Calculated properties

Task: estimate the PBEsol, with the gap widened to HSE06's result for chalcopyrite magnesium germanium arsenide.
Answer: ε_∞ (scissor-corrected to the HSE06 gap) 9.8 and static relative permittivity ε_r with the bandgap opened to match HSE06 12.0

Q: What does PBEsol, with the gap widened to HSE06's give for ZnBeO2 [Pna21, No. 33] (carriers: electrons)?
A: The ε_∞ (scissor-corrected to the HSE06 gap) is 3.4 and the static relative permittivity ε_r with the bandgap opened to match HSE06 is 8.5.

Q: What does PBEsol, with the gap widened to HSE06's give for chalcopyrite zinc germanium phosphide (carriers: holes)?
A: The ε_∞ (scissor-corrected to the HSE06 gap) is 10.4 and the static relative permittivity ε_r with the bandgap opened to match HSE06 is 12.0.

Q: What does PBEsol, with the gap widened to HSE06's give for GaSnO3 [P-31m, No. 162]?
A: The ε_∞ (scissor-corrected to the HSE06 gap) is 4.0 and the static relative permittivity ε_r with the bandgap opened to match HSE06 is 11.5.

Task: estimate the PBEsol, with the gap widened to HSE06's result for ZrGe2O6 [P-31m, No. 162] (carriers: electrons).
Answer: ε_∞ (scissor-corrected to the HSE06 gap) 4.1 and static relative permittivity ε_r with the bandgap opened to match HSE06 23.0

Q: What does PBEsol, with the gap widened to HSE06's give for Cd3BeSe4 [P-43m]?
A: The ε_∞ (scissor-corrected to the HSE06 gap) is 6.1 and the static relative permittivity ε_r with the bandgap opened to match HSE06 is 9.4.

Q: What does PBEsol, with the gap widened to HSE06's give for MgZn3Te4 [I-42m, No. 121]?
A: The ε_∞ (scissor-corrected to the HSE06 gap) is 7.0 and the static relative permittivity ε_r with the bandgap opened to match HSE06 is 9.9.

Task: estimate the PBEsol, with the gap widened to HSE06's result for AgCd2AlSe4 [I-42m, No. 121].
Answer: ε_∞ (scissor-corrected to the HSE06 gap) 6.1 and static relative permittivity ε_r with the bandgap opened to match HSE06 9.2

Q: What does PBEsol, with the gap widened to HSE06's give for InS (indium monosulfide) [P63/mmc, No. 194] (carriers: holes)?
A: The ε_∞ (scissor-corrected to the HSE06 gap) is 5.6 and the static relative permittivity ε_r with the bandgap opened to match HSE06 is 8.2.